First-principles data

ordered In0.5Al0.5N (#160) | RPBE | V/N: 13.6 A^3/atom
Pb3CdS4 (#47) | SevenNet-0 (machine-learned potential) | V/N: 25.5 A^3/atom
HfSnS2Se2, two-dimensional (2D) nanosheet, at the lattice parameters of HfTiS2Se2 | DFT (r2SCAN) (remark: doubtful) | electron work function: 5.55 eV
ordered Cd0.5Zn0.5Se (#156) | DFT (PBEsol) | theoretical density: 5.522 g/cm3 | mean nearest-neighbour distance: 2.493 Å | unit cell dimension a: 4.129 Å | cell parameter along the c axis: 6.839 Å | average Se-site bond length (4 nearest neighbors): 2.544 Å